{"formula": "tetragonal intermetallic Hf5Mn4Cu", "sg": "P4/mmm", "case": "+2.4% uniaxial strain along [110]", "xc": "MACE-MPA-0 (machine-learned potential)", "strain energy [meV atom⁻¹]": 4.932, "longitudinal stress in uniaxial tension (+) or compression (−) [GPa]": 4.091}
{"formula": "triclinic C6H6N4O2", "sg": "P-1", "case": "-1% biaxial strain in the (100) plane", "xc": "SevenNet-0+D3(BJ) (machine-learned potential)", "strain energy [meV atom⁻¹]": 0.214, "average in-plane normal stress (+ tensile, − compressive) [GPa]": -0.379}
{"formula": "Ir7Ni3", "sg": "C2/m", "case": "+2.25% biaxial strain in the (001) plane", "xc": "SevenNet-0 (machine-learned potential)", "strain energy [meV atom⁻¹]": 15.15, "average in-plane normal stress (+ tensile, − compressive) [GPa]": 7.792}
{"formula": "In3Al2N4As", "sg": "Imm2", "case": "+1.6% biaxial strain in the (001) plane, other dimensions held", "xc": "PET-MAD-S 1.6 (machine-learned potential)", "strain energy [meV atom⁻¹]": 6.581, "average in-plane normal stress (+ tensile, − compressive) [GPa]": 4.161}
{"formula": "hexagonal intermetallic Au9InSn2", "sg": "P-6m2", "case": "+3% biaxial strain in the (0001) plane", "xc": "PBEsol", "remark": "doubtful", "strain energy [meV atom⁻¹]": 2.824}
{"formula": "orthorhombic tin lead silicide (Sn5Pb3Si2)", "sg": "Imm2", "case": "-4.5% biaxial strain in the (010) plane, other dimensions held", "xc": "SevenNet-0 (machine-learned potential)", "remark": "doubtful: it relaxed to a cell whose proportions differ from the given one's by over 8%", "strain energy [meV atom⁻¹]": 41.13, "average in-plane normal stress (+ tensile, − compressive) [GPa]": -4.557}
{"formula": "TiMnFePt", "sg": "Pmmm", "case": "+1.2% uniaxial strain along [001]", "xc": "CHGNet 0.3.0 (machine-learned potential)", "strain energy [meV atom⁻¹]": 0.652, "longitudinal stress in uniaxial tension (+) or compression (−) [GPa]": 1.209}
{"formula": "rhombohedral intermetallic Au5Sn", "sg": "R32", "case": "-4.5% biaxial strain in the (11-20) plane", "xc": "r2SCAN", "remark": "doubtful", "strain energy [meV atom⁻¹]": 19.25, "average in-plane normal stress (+ tensile, − compressive) [GPa]": -1.928}
{"formula": "LaLuO3", "sg": "P3m1", "case": "+1.6% biaxial strain in the (11-20) plane, other dimensions held", "xc": "PET-OMat-S (machine-learned potential)", "strain energy [meV atom⁻¹]": 5.457, "average in-plane normal stress (+ tensile, − compressive) [GPa]": 3.595}
{"formula": "monoclinic intermetallic Ta2WMo6", "sg": "C2/m", "case": "-2% uniaxial strain along [001]", "xc": "EAM (force field)", "strain energy [meV atom⁻¹]": 6.141, "longitudinal stress in uniaxial tension (+) or compression (−) [GPa]": -6.097}
{"formula": "orthorhombic CdCu2SiTe4", "sg": "Ama2", "case": "+6.75% shear strain between [100] and [010]", "xc": "PBEsol", "strain energy [meV atom⁻¹]": 5.765, "shear stress τ [GPa]": 0.994}
{"formula": "trigonal Hg5MgS2Te4", "sg": "P3m1", "case": "+2.4% biaxial strain in the (0001) plane", "xc": "r2SCAN", "strain energy [meV atom⁻¹]": 8.298, "average in-plane normal stress (+ tensile, − compressive) [GPa]": 1.710}